Simulation summary

[r2SCAN] Ni2Sb3 [R-3c]: cell volume per atom = 19.7 Å^3/atom
[r2SCAN] chalcopyrite LiGaTe2 [I-42d]: cell volume per atom = 30.1 Å^3/atom
[r2SCAN] cubic ErPdCu4 [F-43m]: cell volume per atom = 14.1 Å^3/atom
[r2SCAN] orthorhombic Sr4CoNbO8 [Cmmm]: cell volume per atom = 13.4 Å^3/atom
[r2SCAN] triclinic La2Mo4O15 [P-1], spin-restricted: cell volume per atom = 15.8 Å^3/atom
[r2SCAN] orthorhombic Cd2ZnTe2Se [Cmc21]: cell volume per atom = 30.6 Å^3/atom
[r2SCAN] tetragonal Ba3Y2O6 [I4/mmm]: cell volume per atom = 18.7 Å^3/atom
[r2SCAN] FeAlSi2 [Cmcm]: cell volume per atom = 12.8 Å^3/atom
[PBEsol] tetragonal Li4RuH5 [I4/m]: cell volume per atom = 7.8 Å^3/atom
[PBEsol] monoclinic ZrNb2C2 [C2/c]: cell volume per atom = 13.6 Å^3/atom
[r2SCAN] monoclinic Ca2BeN2 [C2/m]: cell volume per atom = 14.4 Å^3/atom
[r2SCAN] cubic Ag3Ni4ScO12 [Im-3]: cell volume per atom = 9.7 Å^3/atom